First-principles data

At the DFT-PBEsol level, CaSc2AlO (calcium scandium aluminum oxide) (P4/mmm, tetragonal) shows a formation energy of -1.40 eV per atom. At the optB88-vdW level, Rb2AuCuSe2 (rubidium gold copper selenide) (C2/m, monoclinic) shows a formation energy of -0.76 eV per atom. At the DFT-PBEsol level, Na2Al2Po3Te (Fmm2, orthorhombic) shows a formation energy of -0.49 eV per atom. At the DFT-HSE06 level, SrPbNb2O8 (strontium lead niobium oxide) (C2/m, monoclinic) shows a formation energy of -2.30 eV per atom. At the DFT-r2SCAN level, HfTiN (hafnium titanium nitride) (P3m1, trigonal) shows a formation energy of -1.35 eV per atom. According to vdW-DF, Tl2Al2SeTe3 (P3m1, trigonal) has a formation energy of -0.31 eV per atom. At the DFT-HSE06 level, Ce4Mn4SiGe3 (I4mm, tetragonal) shows a formation energy of 0.07 eV per atom. According to r2SCAN+rVV10, HfPt4S10 (hafnium platinum sulfide) (C2/m, monoclinic) has a formation energy of -0.76 eV per atom. At the DFT-PBEsol level, the Au-Ag-Zn compound AuAg2Zn (I4/mmm, tetragonal) shows a formation energy of -0.10 eV per atom. At the vdW-DF3-opt1 level, La4Au3Li (P4/mmm) shows a formation energy of -0.56 eV per atom. According to DFT-r2SCAN, MgTl2SiTe4 (I-42m, tetragonal) has a formation energy of -0.49 eV per atom. According to DFT-HSE06, ZrV2B6 (zirconium vanadium boride) (P6/mmm, hexagonal) (remark: doubtful: it includes the strain energy of another functional's geometry) has a formation energy of -0.81 eV per atom. At the DFT-r2SCAN level, the Au-Ag compound AuAg3 (Pmm2, orthorhombic) (remark: doubtful: it includes the strain energy of another functional's geometry) shows a formation energy of -0.04 eV per atom. According to DFT-HSE06, HfPt2 (I4/mmm) (remark: doubtful: it includes the strain energy of another functional's geometry) has a formation energy of -1.20 eV per atom. According to SOGGA, the Ta-Cr-Mn compound Ta2Cr3Mn (R-3m, rhombohedral) has a formation energy of -0.15 eV per atom. At the DFT-PBEsol level, MgPtTe (F-43m) shows a formation energy of -0.65 eV per atom. At the AM05 level, Fr2MgZnI6 (francium magnesium zinc iodide) (P-3m1, trigonal) (remark: doubtful: it includes the strain energy of another functional's geometry) shows a formation energy of -1.13 eV per atom. At the RPA@r2SCAN level, the Ta-Ni-Co compound TaNiCo (P63/mmc, hexagonal) (remark: doubtful: it includes the strain energy of another functional's geometry) shows a formation energy of -0.10 eV per atom. According to PET-OMAD-S+D3(BJ) (machine-learned potential), GaBNAs (P-6m2, hexagonal) has a formation energy of 0.18 eV per atom. According to DFT-PBEsol, Ba2CaB2O6 (C2/m, monoclinic) has a formation energy of -2.93 eV per atom. At the vdW-DF3-opt2 level, the Hf-Ir-Ag compound HfIrAg2 (P4/mmm, tetragonal) shows a formation energy of -0.21 eV per atom. At the SCAN+rVV10 level, ordered Hf0.5Zr0.5Pd (Pmmm, orthorhombic) shows a formation energy of -0.73 eV per atom. At the DFT-PBEsol level, Hf2CuAs4 (hafnium copper arsenide) (P-4m2, tetragonal) shows a formation energy of -0.64 eV per atom. According to rSCAN, the Ta-W-Ru compound Ta2WRu (Fm-3m, cubic) (remark: doubtful: it includes the strain energy of another functional's geometry) has a formation energy of -0.31 eV per atom.